Within r2SCAN+rVV10, the reaction Hf(NMe2)4 → C8H23HfN4* + H* (by C-H scission, on the surface's metal atoms; Hf(NMe2)4 = tetrakis(dimethylamido)hafnium) on clean TiN(100) (slab cell with a surface area of 1.16 nm²) (remark: crowded by its periodic images) is found to have a QTAIM charge of the reacting Ti atom at the transition state of 1.80 e, a QTAIM charge of the reacting C atom at the transition state of 0.16 e and a QTAIM charge of the reacting H atom at the transition state of -0.34 e.